Simulation summary

Formula  Space group  System  Functional  Theoretical band gap [eV]
TiVC2  P4/mmm, no. 123  (110) face, slab thickness = 12.6 Å  DFT-PBEsol  0.00